{"formula": "CoCu", "sg": "R-3m", "case": "-0.75% uniaxial strain along [11-20]", "xc": "MS2", "calculated band gap [eV]": 0.00}
{"formula": "Cs2HgTe", "sg": "Fm-3m", "xc": "DFT (PBEsol)", "mean atomic volume [Å^3/atom]": 42.6}
{"formula": "NbTi₃O₈", "sg": "C2/m", "case": "ε_[100] = +1.2%, uniaxial", "xc": "DFT (PBE)", "magnetic moment [μB per atom]": 0.04}
{"formula": "Cs₃MnZn₂F₉", "sg": "P6₃/mmc", "xc": "PBE+U", "largest single-site spin moment (m_max) [μB]": 4.680}
{"formula": "Ge₅SiN₈", "sg": "I-4", "case": "+3% equibiaxial strain in (001), other strain components zero", "xc": "DFT (PBE)", "mean nearest-neighbour distance [Å]": 1.849, "distance from silicon to the closest atom in its first coordination shell [Å]": 1.792, "maximum first-shell bond length around silicon [Å]": 1.792}
{"formula": "Ti3VO8", "sg": "C2/m", "xc": "DFT (PBE)", "remark": "doubtful", "average DOS within approximately ±0.4 eV of the Fermi level [states/eV per atom]": 0.281, "near-E_F spin polarization [%]": 86.90}
{"formula": "ZnInGaTe₄", "sg": "C2", "case": "+1.5% (001) biaxial strain", "xc": "HSE06@PBE", "calculated band gap [eV]": 1.49}
{"formula": "HfZrSe₄", "sg": "P-3m1", "xc": "MACE-MPA-0 (machine-learned potential)", "remark": "doubtful: it includes the strain energy of another functional's geometry", "E_f [eV atom⁻¹]": -1.32}
{"formula": "W₃Ta₅", "sg": "P2/m", "xc": "DFT (PBE)", "average DOS within approximately ±0.2 eV of the Fermi level [states/eV per atom]": 0.796}
{"formula": "NbWMo2S8", "sg": "Cm", "case": "+2.4% uniaxial strain along [010], other dimensions held", "xc": "PBE+D3(BJ)", "remark": "doubtful: the average over energy may be far from the value at the Fermi level itself, and can even change the other way", "average DOS within approximately ±0.4 eV of the Fermi level [states/eV per atom]": 0.233}
{"formula": "CaTiO₃", "sg": "P4mm", "case": "using the SrTiO₃ cell parameters", "xc": "DFT (PBEsol)", "remark": "without LO-TO splitting", "highest-frequency Γ mode without LO–TO splitting [cm^-1]": 634}
{"formula": "In₃AlN₄", "sg": "R3m", "case": "-3% (10-10) biaxial strain", "xc": "GFN1-xTB (tight binding)", "mean atomic volume [Å^3/atom]": 15.6}